We ran r2SCAN on monoclinic Mg2 O8 V2 Zn1 [C2/m, #12] and found that its bulk modulus is 128 GPa.
We ran r2SCAN on orthorhombic Ca6 Hf1 S3 Se5 [Fmm2, #42] and found that its bulk modulus is 49 GPa.
We ran MACE-MPA-0 (machine-learned potential) on rhombohedral O8 Rb2 Se2 Sr1 [R-3m, #166] and found that its bulk modulus is 31 GPa.
When monoclinic Mo3 W4 [C2/m, #12] is calculated with EAM (force field), the bulk modulus is 291 GPa.